First-principles data

formula & case & method & remark & result \\
\hline
H-covered AlN(0001)-(2×2) surface with N adatoms & reaction SiH4(g) + H* → SiH3* + H2(g) (exchange with a surface group; the molecule's H atom bonds to the surface group's H atom, and the rest of the molecule stays on the surface) at a surface N adatom, 1.00 nm² cell & rev-vdW-DF2//r2SCAN+rVV10 & not checked against measurements; the product isn't quite the equation's & reaction energy ΔE, separated reactants → adsorbed products (before desorption) 2.14 eV \\
the reaction MoO2(HCl)NCl* → MoO2NCl* + HCl* on Mo/N-terminated β-Mo2N(001) & - & optB88-vdW//rev-vdW-DF2 & this method puts whole depositions too far uphill & reaction energy with each species adsorbed separately -0.11 eV \\
OH-terminated α-quartz SiO2(0001) (geminal silanols, 9.7 OH/nm²) & etch step (*O)2SiF2 + Cl2(g) → (*O)SiClF2 + *OCl (Cl2 breaking the Si-O back bond), 1.44 nm² cell & HSE06-D3(BJ)//r2SCAN+rVV10 with a CCSD(T) cluster correction & not checked against measurements; a ligand bridges two atoms, which the equation doesn't show & reaction energy from separated reactants to product 2.39 eV \\
amorphous Si3N4 with surface densities of 4.3 NH2 and 4.3 NH per nm² & reaction Mo(CO)6 → MoC6O6(NH2)* (in which the surface's Si-N bond parts, with what it took from the surface in brackets) at a full inhibitor layer of butanoic acid (bound by nPrCOOH + NH2* → C4H7O2* + NH3; 4.3 per nm²), 1.16 nm² cell & r2SCAN+rVV10 & not checked against measurements; its edge-sharing tetrahedra may be unusually reactive; one patch of a glass that a learned potential made; the slab has a lower form & final-state energy with products adsorbed, relative to reactants at infinite separation 0.58 eV \\
a-SiCN:H with 39 at.% H (modeled as Si36N22C28H54) & reaction Si-CH3 + HF → Si-F + CH4 of one molecule with one Si-CH3 bond, at one 1.85 Å bond picked for a low product, with the attacked Si bonded to 2 N and 2 C, and the leaving C to 3 H and 1 Si at angles of 108°, 110° and 114° to the bond & PBE0-D3(BJ) on r2SCAN+rVV10 geometries & the same calculation in r2SCAN+rVV10 missed its lab check on reaction energies; the glass is a bond-switching model & overall reaction energy from the separated molecule and glass to the reacted glass and gaseous by-product (negative if exothermic) -1.95 eV \\
dissociation of adsorbed SiClN(CH3)2 into SiN(CH3)2* and Cl* on Si-terminated NiSi2(111) & - & r2SCAN+rVV10//rev-vdW-DF2 & not checked against measurements & reaction energy with each species adsorbed separately -0.17 eV \\
SiClCH3(a) → CH3(a) + SiCl(a) on the ruthenium (0001) surface & - & r2SCAN+rVV10//rev-vdW-DF2 & not checked against measurements & reaction energy with each species adsorbed separately -0.15 eV \\
Mo (110), bare & reaction [C4H9S]* + Ru(tmm)(CO)3 → [C4H9S]Ru(tmm)(CO)2* + CO (Ru(tmm)(CO)3 = tricarbonyl(trimethylenemethane)ruthenium) at a full inhibitor layer of butanethiol (bound by BuSH → C4H9S* + ½ H2; 5.9 per nm²), less one molecule per cell,, 1.54 nm² cell & rev-vdW-DF2//r2SCAN+rVV10 & not checked against measurements & final-state energy with products adsorbed, relative to reactants at infinite separation 0.25 eV \\
hydrogenated amorphous Si network (H12Si108) in which 10% of the atoms are H & reaction Si-Si + HF → Si-F + H-Si of one molecule with one Si-Si bond, at one 2.43 Å bond picked for a low product, with the attacked Si bonded to 4 Si, and the leaving Si to 4 Si at angles of 62°, 91° and 119° to the bond & PBE0-D3(BJ) on r2SCAN+rVV10 geometries & the same calculation in r2SCAN+rVV10 missed its lab check on reaction energies; a learned potential made the glass; some cells of the glass have a lower form & reaction energy relative to the gas-phase molecule and the pristine glass (negative = exothermic) -2.19 eV \\
4H-SiC(0001), with one OH on each top Si atom & reaction O-H* + Ru(EtCp)2 → O-Ru(EtCp)* + EtCpH (Ru(EtCp)2 = bis(ethylcyclopentadienyl)ruthenium), 0.98 nm² cell & r2SCAN+rVV10 & not checked against measurements; on the hexagonally stacked one of this polytype's two terraces & ΔE_rxn (separated reactants → separated products) 1.50 eV \\
reaction chain-C6* → CCCC* + C2* on Al-terminated γ-TiAl(110) & chain-C6: a chain of bare carbon atoms & optB88-vdW//rev-vdW-DF2 & not checked against measurements & reaction energy with each species adsorbed separately 0.46 eV \\
the reaction Al(CH3)I2* → AlI2* + CH3* on Cu(111) & - & RPBE//rev-vdW-DF2 & this method puts whole depositions too far uphill & reaction energy with each species adsorbed separately 0.95 eV \\